First-principles data

Calculations on amorphous Al₂O₃-TiO₂-ZrO₂-La₂O₃ (32.9 mol% ZrO₂, 19.1 mol% Al₂O₃ and 12.5 mol% La₂O₃, balance TiO₂) with r²SCAN with HSE06's shift (remark: a learned potential made the glass) yield a calculated Tauc gap of 4.52 eV and a refractive index at 633 nm of 2.081.

With r²SCAN with HSE06's shift, we obtain for amorphous HfO₂-Al₂O₃-TiO₂ (24.5 mol% TiO₂ and 22.7 mol% Al₂O₃, balance HfO₂) (remark: a learned potential made the glass) a calculated Tauc gap of 4.36 eV and a refractive index at 633 nm of 2.018.

Calculations on amorphous Si50Al23Ti22Zr5 oxide with r²SCAN with HSE06's shift (remark: a learned potential made the glass) yield a calculated Tauc gap of 4.54 eV and a refractive index at 633 nm of 1.690.

Calculations on amorphous Sb39Ge13Se48 with r²SCAN with HSE06's shift (remark: a learned potential made the glass; this method failed a lab check: Tauc gap, between like materials) yield a calculated Tauc gap of 0.851 eV.

Calculations on amorphous Hf54Si24La11Ti11 oxide with r²SCAN with HSE06's shift (remark: a learned potential made the glass) yield a calculated Tauc gap of 4.66 eV and a refractive index at 633 nm of 1.949.

Calculations on amorphous SnO₂-HfO₂-Ga₂O₃ (31.5 mol% HfO₂ and 12.4 mol% Ga₂O₃, balance SnO₂) with r²SCAN with HSE06's shift (remark: a learned potential made the glass) yield a calculated Tauc gap of 3.27 eV and a refractive index at 633 nm of 2.048.

With r²SCAN with HSE06's shift, we obtain for amorphous Al₀.₅₁Si₀.₄₉OxNy (N/(N+O) = 0.32) (remark: a learned potential made the glass) a calculated Tauc gap of 5.33 eV and a refractive index at 633 nm of 1.767.

With r²SCAN with HSE06's shift, we obtain for amorphous Ga₁₆Ge₄₅Se₃₉ (remark: a learned potential made the glass; this method failed a lab check: Tauc gap, between like materials) a calculated Tauc gap of 0.785 eV.

With r²SCAN with HSE06's shift, we obtain for amorphous La61Al39 oxynitride with 49% N (remark: a learned potential made the glass) a calculated Tauc gap of 3.15 eV and a refractive index at 633 nm of 2.288.

With r²SCAN with HSE06's shift, we obtain for amorphous HfO₂-Al₂O₃-Ta₂O₅ (25 mol% Al₂O₃ and 22.1 mol% Ta₂O₅, balance HfO₂) (remark: a learned potential made the glass) a calculated Tauc gap of 4.79 eV and a refractive index at 633 nm of 2.009.

With r²SCAN with HSE06's shift, we obtain for amorphous SiOxNy (N/(N+O) = 0.53) (remark: a learned potential made the glass) a calculated Tauc gap of 4.99 eV and a refractive index at 633 nm of 1.785.

With r²SCAN with HSE06's shift, we obtain for amorphous Si59P27Al14 oxide (remark: a learned potential made the glass) a calculated Tauc gap of 7.56 eV and a refractive index at 633 nm of 1.490.